Computed values

[r2SCAN+rVV10] amorphous Ta2O5 network, reaction Ta-O + CH3OH → Ta-OCH3 + H-O of one molecule with one Ta-O bond, at one 1.97 Å bond picked for a low transition state and for a low product, with the attacked Ta bonded to 6 O, and the leaving O to 2 Ta at an angle of 171° to the bond, with the molecule beside it, before it reacts (remark: a learned potential made the glass; other bonds change too): internuclear distance r between the attacked tantalum and the leaving oxygen = 2.00 Å, Ta(attacked)–O(molecule) distance = 2.40 Å, distance d(O–H) between the molecule's O and the H being transferred = 1.00 Å, distance of the transferred hydrogen atom from the leaving oxygen atom = 2.26 Å